Calculated properties

| compound | space group | system | lab value | method | remark | result |
|---|---|---|---|---|---|---|
| In5GaAl4Sb10 | Pm | - | - | PET-OMAD-S (machine-learned potential) | - | enthalpy of formation -0.08 eV atom⁻¹ |
| SnSiO4 | Cmmm | In substituting for Sn, 1 in 4 | - | r²SCAN | - | length of lattice vector a 6.293 Å; unit-cell parameter b 6.491 Å; lattice parameter c 2.947 Å; mean distance between the dopant and its 6 nearest neighbours 2.102 Å; atomic volume change ΔΩ/Ω_0 1.506 % |
| SnSi5 | I-4m2 | Bi_Sn center, 1/5 substitution | - | PBEsol | - | length of lattice vector a 3.961 Å; lattice parameter c 17.02 Å; mean distance between the dopant and its 4 nearest neighbours 2.653 Å; atomic volume change ΔΩ/Ω_0 0.399 % |
| Ta2VN3 | P-62m | (10-11) face, 9.6 Å thick | - | PBEsol | - | surface formation energy 2.66 J m-2 |
| AgBP2S6 | C2 | 2D sheet, 1-layer | - | SevenNet-0 (machine-learned potential) | doubtful: it includes the strain energy of another functional's geometry | enthalpy of formation -0.17 eV atom⁻¹ |
| Ga5P2As3 | Imm2 | (100) face, 7.9 Å thick | - | PBEsol | - | surface formation energy 0.76 J m-2 |
| SnWS2Te2 | P3m1 | - | - | rVV10 | - | cell volume per atom 26.1 Å³/atom |
| Ca3Hg3As2P | P3 | Te substituting for As (next to 6 Ca and 3 Hg), 1 in 6 | - | PBE | - | substitutional energy -0.34 eV |
| Bi3Te2Se | P3m1 | V_Bi^{0} center (site 3 of 6), 36-atom supercell, referenced to the pure elements | - | PBEsol+D3 | doubtful: it includes the strain energy of another functional's geometry | E_form 2.31 eV |
| AlGaN2 | Pca21 | (100) surface, 13.7 Å film | - | PBE | - | nearest-neighbor distance averaged over all atoms 1.875 Å; geometric slab thickness excluding atomic radii 11.85 Å; shortest interatomic contact 1.774 Å |
| In2GaP2As | Imm2 | (010) face, 4.2 Å thick | - | PET-OMAD-S (machine-learned potential) | - | surface formation energy 0.57 J m-2 |
| YSc2N3 | P-3m1 | - | - | PET-OMat-S (machine-learned potential) | - | C44 132.1 GPa; VRH Poisson's ratio 0.198; longitudinal sound velocity v_l (polycrystalline) 8.541 km/s; speed of sound (shear waves, polycrystal) 5.240 km/s; Θ_D (elastic) 740.5 K |
| NbSbF | R3m | (11-20) face, 7.6 Å thick | - | PBEsol | - | calculated band gap E_g 0.00 eV |
| Li5VP2O9 | I4/mcm | Li_i^{0} center, 34-atom supercell, referenced to the pure elements | - | r²SCAN | doubtful: it includes the strain energy of another functional's geometry | E_form -1.01 eV |
| iridarsenite (IrAs2) | - | - | - | PBEsol | - | shortest interatomic contact 2.425 Å |
| rutile MgF2 | P42/mnm | H_F center, 1/16 substitution | undoped MgF2 (P42/mnm): optical gap = 11.8 eV (single crystal) | r²SCAN | - | calculated widest DOS gap near the Fermi level E_F 6.914 eV; calculated occupied-unoccupied gap 6.914 eV |
| antifluorite Na2Se | - | (110) face, 9.7 Å thick | - | PBE | - | E_vac − E_VBM 4.60 eV |
| InGa2As3 | Cmc21 | (110) surface, 4.0 Å film | - | PBE | - | calculated minimum direct band gap 2.034 eV |
| B1 HfN | - | (001) face, 6.8 Å thick | - | PBEsol | - | nearest-neighbor distance averaged over all atoms 2.187 Å; geometric slab thickness excluding atomic radii 4.688 Å; shortest interatomic contact 2.116 Å |
| SnHfO4 | Cmmm | - | - | r²SCAN | - | cell volume per atom 12.3 Å³/atom |
| MoCoAl2 | P4/mmm | - | - | PBE | - | N(E) within ~0.4 eV of E_F 0.637 states/eV per atom |
| CuPt-ordered In2AsSb | - | - | - | MACE-MPA-0 (machine-learned potential) | - | cell volume per atom 33.0 Å³/atom |
| Ta2CSe | Imm2 | - | - | PBEsol | - | enthalpy of formation -0.41 eV atom⁻¹ |
| Hf2CSn MAX phase | - | V_Sn^{0} center, 32-atom supercell, referenced to the pure elements | - | PBEsol | doubtful | E_form 2.72 eV |